Calculated properties

Task: estimate the r²SCAN+D4 result for 2H-CdI<sub>2</sub>.
Answer: density 5.53 g/cc and decomposition energy (negative if stable) -80 meV atom⁻¹
When it is measured, the density is 5.67 g/cm³ (α (C6)).